First-principles data

According to optB88-vdW//rev-vdW-DF2, Al(CH3)3 on the (0001) surface of ruthenium precovered with 11.8 fluorine atoms per nm² (1.02 nm² surface supercell) (remark: the same calculation in rev-vdW-DF2 missed its lab check on clean surfaces; it may split as it lands) has a ΔE_ads (negative for stable adsorption) of -1.70 eV. At the rev-vdW-DF2 level, the band of the Al-O stretch of O bonded to Al, C and two Mo (mixed with the skeletal bend at O bonded to Al, C and two Mo; skeletal bend at Mo bonded to Al, 10 Mo and O; the higher in wavenumber of 2 such; one mode per cell) at the reacting site after the step AlMe2(OiPr) → AlMe(OiPr)* + Me* on pristine Mo(110) (1.1 nm² supercell) (remark: the product may have lower forms) shows an average interatomic distance in the bonds that stretch of 1.896 angstrom. According to r²SCAN+rVV10, carbon-doped ZrO2, monoclinic P21/c polymorph, 3.12% anion-site substitution, 3.12% of O sites vacant as compensation (no external stress, supercell composition Zr32C2O60) has a ⟨ε^S⟩, static relative permittivity of 19.7, a lowest principal static dielectric constant at constant strain of 17.4, a median principal value of the static relative permittivity tensor, constant strain of 20.7 and a highest principal static relative permittivity at constant strain of 20.9. According to HSE06, calcium on the zirconium site paired with nitrogen on the oxygen site in monoclinic zirconia [P2_1/c] (most stable geometry for each charge state) (remark: not checked against measurements) has a charge-state +2 relaxation volume, Fermi level pinned to the valence band edge of 12.6 Å^3 and a relaxation volume (charge state +2, electron reservoir at the CBM) of 11.4 Å^3. At the PBEsol on r²SCAN geometries level, the recoil ejection of Cl from the surface of rearranged form of bare β-Ga2O3(010), then modified (O replaced by 2 Cl: 0.7 per nm²) (outermost surface Cl, 2-fold coordinated to Ga, kicked straight out along the normal, lateral cell area 1.37 nm², 0 K) (remark: not checked against measurements) shows a vertical dissociation energy for removing a neutral chlorine atom at fixed geometry of 4.70 eV. At the PBEsol on r²SCAN+rVV10 geometries level, a free-standing (011) slab of polar orthorhombic (Pca21) HfO2 with 8 cation layers (polar c direction, ε∥ = -1.5% (biaxial), each 36 Å² cell carrying 1 extra OH⁻ on its positive surface and 1 extra H⁺ on its negative surface) (remark: not checked against measurements; the bare film is only metastable) shows a reaction energy relative to the bare film per pair of charges added to the surfaces, with uptake of H2O (negative if favorable) of -3.636 eV. At the r²SCAN on r²SCAN+rVV10 geometries level, one triplet O2 molecule in non-crystalline GeSe2 (in the limiting constriction of one cell, whose centre lies 2.06 Å from the nearest atom of the undistorted network, shortest contact 2.94 Å for O···Se) (remark: not checked against measurements; a learned potential made the glass; the search can miss sites where the gas takes an electron or reacts) shows an Ea for permeation (highest transition state on the easiest route through the glass vs. the free gas) of 0.65 eV and a diffusion barrier (highest point on the lowest-barrier path through the glass, relative to the lowest-energy site) of 0.68 eV. At the DD-RSH-CAM level, an iron interstitial defect in tetragonal MgZnSe2 [P-4m2] (alloy with an ordered atomic arrangement) (remark: a lower state may be missing; a further charge may be stable; this method missed its lab check) shows a maximum stable charge state, q_max of 2 e and a lowest stable defect charge state of 0.00 e. According to r²SCAN, an interface-adjacent O interstitial in the Al2O3/GaN(0001) heterostructure (2.9 Å into a-Al2O3 from interface 2, N-face GaN(000-1)/a-Al2O3, bonded to 2 Al + 1 O for q = 0, to 4 Al for q = -2) (remark: one site in one model; a metastable level in HSE06; its depth differs with its charge; the same calculation in HSE06 missed its lab check) has a Fermi level position above the GaN VBM where the stable charge state changes between 0 and -1 of 0.38 eV and a Fermi level position above the GaN VBM where the stable charge state changes between -1 and -2 of 0.25 eV. According to PBEsol + non-self-consistent spin-orbit coupling on rescaled r²SCAN geometries, a freestanding 1.44 nm (110) film of cubic ruthenium monosilicide [Pm-3m] (at 300 K, for charge transport in the [001] direction in a slab of 7 atomic planes) (remark: not checked against measurements) has a width-normalized ballistic conductance of 12.5 G₀/nm, an area-specific ballistic conductance G_bal/A of 0.670 ×10¹⁵ S/m², a ballistic conductance per area normalized to the bulk value of 1.53 and a CRTA conductivity divided by the bulk value at identical τ of 1.07. According to r²SCAN, C on N's site next to interstitial H in wurtzite AlN [P63mc] (charge +4, C1 symmetry) (remark: the structure may be metastable in r2SCAN) has a H–C bond length at the defect of 1.077 angstrom and a total spin magnetic moment of 0 μB. At the GGA-PBEsol level, the band of the rock of SiH3 bonded to Si (one mode per cell) at the reacting site after the step Si2H6(g) → Si2H5* + H* (at the two atoms of one dimer (bare Si and bare C)) on bare silicon (001) surface with a 2×1 reconstruction (2.4 nm² supercell) (remark: not checked against measurements; the product may have lower forms; rough, from few k-points) shows an in-plane IR intensity per cell (x + y) of 12 km/mol. At the PBEsol on r²SCAN geometries level, Be on Al's site in TiAl3 [I4/mmm] (the lowest of the inequivalent sites) (remark: not checked against measurements) shows a Be impurity formation energy, referenced to bulk Be and bulk Al of 0.95 eV. At the r²SCAN on HSE06 geometries level, vanadium on the silicon site paired with interstitial carbon in 4H-silicon carbide (4H polytype, charge +2, spin 1/2, on the quasi-cubic site of Si, about Cs symmetry, nucleus: Si with 4 C at 1.86 to 1.92 Å, 3.55 Å from the atom with the most spin, mean of 2 alike) shows a net unpaired spin inside the atomic Voronoi polyhedron of 0.033 electrons. At the r²SCAN+rVV10 with HSE06 band edges level, a fluorine interstitial defect in tetragonal Al2SbAs [P-4m2] (ordered alloy, under the most favorable growth conditions for the defect, Δμ_F = -5.06 eV relative to the elemental phase) (remark: a lower state may be missing; not checked against measurements) shows a formation energy E_f of the defect with charge +1 for a Fermi level at the top of the valence band of 1.90 eV, a formation energy E_f of the defect with charge -1 for a Fermi level at the top of the valence band of 2.33 eV and a formation energy (EF = Eg/2) of 1.67 eV. According to r²SCAN+rVV10 on rescaled r²SCAN geometries, P at a vacancy trap on the N sublattice of tetragonal TiAlN2 [I4_1/amd] (V_N-trapped P, 3 Al/3 Ti coordination, V_N formation counted, P delivered by PH3 with H2 evolved, pure N reference) (remark: not checked against measurements) has a heat of solution without zero-point correction of 5.45 eV and a solution energy including r2SCAN zero-point energy of 5.30 eV. At the harmonic transition-state theory on optB88-vdW//rev-vdW-DF2 level, the loss of one H atom from adsorbed SiHCl to the Rh(100) surface, leaving SiCl* and H* (remark: the same calculation in rev-vdW-DF2 missed its lab check on barriers; the saddle is mainly another motion than the bond's breaking) shows a log₁₀ of the forward rate constant kf (s⁻¹) at 200 °C of 9.9, a log₁₀ of the forward rate constant kf (s⁻¹) at 300 °C of 10.4, a log₁₀ of the forward rate constant kf (s⁻¹) at 400 °C of 10.7 and a log10 of the reverse rate coefficient in s⁻¹ per surface site at 300 °C, for unit coverages of the reacting species of -0.2. At the LDA level, Ba-substituted Pbca ZrO2 (antipolar orthorhombic), Ba/(all cations) = 6.25%, compensating O vacancy site fraction = 3.12% (film constrained in plane to the (111) net of the polar phase, biaxially strained by +2%, own lowest-energy orientation, alloy modeled by one Zr30Ba2O62 SQS) (remark: not checked against measurements; the polar phase is strongly distorted) shows a ΔE vs. polar Pca21 film of -0.7 meV per formula unit. At the r²SCAN with a full core hole level, an O atom (neighbours Ga at 2.01 Å (which has 4 O), Zn at 2.05 Å (4 O), Zn at 2.06 Å (4 O), In at 2.23 Å (6 O); 2.28 Å from the defect) at an O vacancy (charge +2; the missing O was bonded to 2 Ga and 2 Zn; nearest metals Ga at 1.7 Å, Zn at 2.1 Å, Ga at 2.5 Å, Zn at 2.7 Å and Ga at 3.1 Å) in a-InGaZnO4 (low density, 4.75 g/cc) (1 eV line broadening, absolute energy scale set by the measured peak of ZnO) (remark: not checked against measurements; a learned potential made the glass; includes a lasting rearrangement of the glass) shows an O K-edge absorption cross section at the 1st of 2 peaks of 1.17 Mb and a maximum cross-section σ_max of O K-edge absorption peak 2 of 2 of 0.93 Mb. According to HSE06, near-interfacial V_O in an amorphous La2O3/SiO2 bilayer, both layers amorphous (within a-La2O3, 4.0 Å beyond interface 2, first shell of 4 La) (remark: one site in one model; the glass itself may hold the carrier; not converged with the cell's size; this method missed its lab check) has a vertical charge transition level above the VBM of amorphous La2O3 (charge -1 → -2) of 5.05 eV, an energy gained by relaxing the defect in charge state -2 from the geometry of charge state -1 of 0.57 eV, a vertical charge transition level above the VBM of amorphous La2O3 (charge -2 → -1) of 3.89 eV, an energy gained by relaxing the defect in charge state -1 from the geometry of charge state -2 of 0.59 eV and a ΔQ between the relaxed geometries of charge states -1 and -2 of 3.5 amu^½ Å. According to HSE06+D3(BJ)//r²SCAN+rVV10, an adsorbed Sb monomer on ML 1T-PtSe2 (before reaction with the surface) (remark: the same calculation in r2SCAN+rVV10 missed its lab check; the intact adatom is only metastable) has an adatom adsorption energy vs. free atom, sign chosen so that positive means bound of 0.78 eV. According to rev-vdW-DF2, the dissociation of adsorbed CH2C(CH2)NCHCH into adsorbed CH2C(CH2)N and C2H2 on Ni/Si-terminated NiSi(010) (lattice parameters b < a < c) (remark: not checked against measurements) has a reaction energy for separately adsorbed reactants and products of -0.18 eV. According to r²SCAN on r²SCAN+rVV10 geometries, WSe2 (2H polytype, P63/mmc) containing 6.7×10²⁰ P atoms per cm³ on 2.08% of its Se lattice sites (bulk layered host at its undoped r2SCAN+rVV10 lattice constants, regularly spaced neutral dopants, without spin-orbit effects) (remark: not checked against measurements) has an energy shift upon doping of the lowest component of the split valence band maximum of -0.564 eV, a Bloch spectral weight of the lowest level of the split VBM of 10 %, a shift caused by doping in the second lowest of the levels split from the top of the valence band of 0.117 eV and a spectral weight w of the second-lowest-lying state split from the VB edge of 89 %. At the r²SCAN+rVV10//rev-vdW-DF2 level, the reaction Ru(EtCp)2* → Ru(cyclo[C(CHCH3)CHCHCHCH])(EtCp)* + H* on Al-terminated RuAl(100) precovered with 14.9 Al per nm² (1.61 nm² surface supercell) (remark: the same calculation in rev-vdW-DF2 missed its lab check on clean surfaces' barriers; the barrier may be too high, as the path starts above the reactants' lowest state; the layer is metastable; only an estimate, as no saddle converged) shows a transition-state energy relative to the adsorbed reactant of 1.86 eV, a transition-state energy relative to the gas-phase reactant of 0.91 eV and a transition-state energy relative to that on the clean surface, both referenced to the gas phase of 0.47 eV. According to G0W0@ωB97X-D3(BJ)//ωB97X-D3(BJ), gaseous MeCN (name: acetonitrile) (remark: not checked against measurements) has a BE of occupied level 5 (levels counted from the highest, degeneracies grouped) of 25.2 eV and a BE of occupied level 6 (levels counted from the highest, degeneracies grouped) of 28.4 eV. At the PBE0-D3(BJ)/SMD//B3LYP-D4 level, the Si-N cleavage reaction in the SiN_x wet etch by aqueous H3PO4 (model cluster Si(NH2)3-NH2) (associative attack at 1 molar etchant, with 4 more water molecules included explicitly) (remark: this method missed its lab check; the change with temperature is unreliable; ωB97M-V's Si-N barriers are far below those from measured etch rates) shows a log10 of the reaction rate per bond in 1/s from the Eyring equation at 80 °C with 1 M etchant of 5.2 and a log10 of the reaction rate per bond in 1/s from the Eyring equation at 160 °C with 1 M etchant of 6.7. According to ωB97M-V//ωB97X-D3(BJ) (ωB97X-V for some structures), the gas-phase silylation Ni(tmeda)Cl2 + SiHCl3 → Ni(SiCl3)(tmeda)Cl + HCl (tmeda: tetramethylethylenediamine) (remark: not checked against measurements) has an enthalpy of activation at 298 K (triplet pathway, from separated reactants) of 126.1 kJ mol⁻¹. According to optB88-vdW on rev-vdW-DF2 geometries, an ordered monolayer of the carboxylic acid C7H6O2 (R-COOH → RCOO* + ½ H2, R = phenyl) on bare CoSi2(111), ending in a Si-Co-Si trilayer (4.1 molecules per nm², 2 per cell) (remark: this kind of calculation missed its lab check; such changes were mostly too negative; noisy by about 0.05 eV) has a ΔWF upon coating of -2.51 eV. According to r²SCAN, a Si dangling-bond site (neighbours: two C, one O) near the SiO2-on-3C-SiC(001) interface (0.8 Å into the 3C-SiC from interface 1, total charge 0, reaction: Si• + HF → Si-F + H) (remark: one path at one site in one model; the released atom ends up bonded, not free; not checked against measurements) has an energy change from the isolated neutral dangling bond and gaseous HF to the initial state of -0.34 eV and a transition-state energy relative to the isolated neutral dangling bond and gas-phase HF of 1.17 eV. At the LAK on r²SCAN geometries level, an O atom (bonded to 2 Ga and 1 Zn; 2.80 Å from the defect) at an O vacancy holding one H (charge +1; as H on metal; the missing O was bonded to 2 Ga and 1 Zn; nearest metals Ga at 2.1 Å, Zn at 2.4 Å, Ga at 2.5 Å, Ga at 2.6 Å and Zn at 3.2 Å) in a-Ga-Zn-O (cation ratio Ga:Zn = 2:1) (remark: such values missed their lab check; a learned potential made the glass) shows a ¹⁷O QCC (C_Q) of 5.47 MHz. According to r²SCAN with half a core hole, an O atom (neighbours Zn at 1.92 Å (which has 4 O), In at 2.10 Å (4 O), In at 2.14 Å (5 O), Zn at 2.27 Å (5 O)) in amorphous multicomponent oxide with In, Ga and Zn cations in a mole ratio of 1:1:4 (quenched structure 5, no defects, broadening of 1 eV, energy axis shifted so the ZnO peak matches experiment) (remark: not checked against measurements; a learned potential made the glass) has an O K-edge absorption cross section at the 1st of 4 peaks of 0.94 Mb, a maximum cross-section σ_max of O K-edge absorption peak 2 of 4 of 1.23 Mb, an O K-edge NEXAFS cross section at the 3rd of 4 maxima of 0.57 Mb and a σ_peak (O K-edge, peak 4 of 4) of 0.59 Mb. According to HSE06, an O atom (bonded to 1 P at 1.61 Å and 1 Si at 1.63 Å with an angle of 152°; bonded to the added P; 1.8 Å into the amorphous SiO2 from the interface) at a Si dangling bond (backed by two O and one Si) with P in place of the Si (charge 0; 1.5 Å into the amorphous SiO2 from the interface) in a stack of SiO2 on (110)-oriented Si0.75Ge0.25 strained to match the silicon lattice (remark: one small model of the interface) has an oxygen partial atomic charge (IAO scheme, ground state) of -0.87 e.